First-principles data

Crystal; Symmetry; Case; Functional; Average DOS within approximately ±0.2 eV of the Fermi level [states/eV per atom]
V11Mo; Immm; (001) surface, 6.3 Å film; vdW-DF3-opt2; 1.595